| Formula | System | Theory | Remark | Result |
|---|---|---|---|---|
| Si(111) with every top Si atom bearing a single F | etch step (*Si)3Si• + XeF2(g) → (*Si)3SiF + XeF(g) (the dangling bond taking F from XeF2), 1.15 nm² cell | rev-vdW-DF2//r²SCAN+rVV10 | not checked against measurements | adsorption energy of the reactant in the initial state, negative when bound -0.17 eV; reaction energy from the separated reactants to the separated products -2.90 eV; reaction energy before product desorption, relative to the separated reactants -2.99 eV; desorption energy of the product molecule 0.08 eV |
| α-cristobalite SiO2(101) with 4.9 single Si-OH groups per nm² | reaction O-Si(nPr)Cl2* + H → O-SiCl2* + C3H8 (ligand's removal by a hydrogen atom; following O-H* + Si(nPr)Cl3 → O-Si(nPr)Cl2* + HCl; the grafted Si is bonded to one O of the surface), 1.63 nm² cell | ωB97M-V//r²SCAN+rVV10 with a CCSD(T) cluster correction | not checked against measurements | ΔE_ads before reaction (negative if bound) 0.09 eV; reaction energy from separated reactants to separated products -0.29 eV; reaction energy ΔE, separated reactants → adsorbed products (before desorption) -0.53 eV; desorption energy E_des (gaseous product) 0.24 eV |